Computed values

Task: estimate the MACE-MPA-0 (machine-learned potential) result for rhombohedral Ta2Co3Ag [No. 166].
Answer: bulk modulus B_0 207 GPa

Q: What does PBE+D3(BJ) give for trigonal SnSeS [No. 164]?
A: The bulk modulus B_0 is 35 GPa.

Q: What does rev-vdW-DF2 give for tetragonal BaSnO2 [No. 99]?
A: The bulk modulus B_0 is 56 GPa.

Q: What does MACE-MPA-0 (machine-learned potential) give for cubic LaYGa2O6 [No. 225]?
A: The bulk modulus B_0 is 189 GPa.

Task: estimate the DFT-PBE result for orthorhombic HfZrGe2O8 [No. 21].
Answer: bulk modulus B_0 169 GPa

Q: What does r2SCAN+D3(BJ) give for purple plague (AuAl2) [Fm-3m]?
A: The bulk modulus B_0 is 124 GPa.

Task: estimate the PET-OMat-S (machine-learned potential) result for monoclinic WTi2VO8 [No. 12].
Answer: bulk modulus B_0 207 GPa

Task: estimate the DFT-PBEsol result for rhombohedral Cs4ZrGeCl12 [No. 166].
Answer: bulk modulus B_0 11 GPa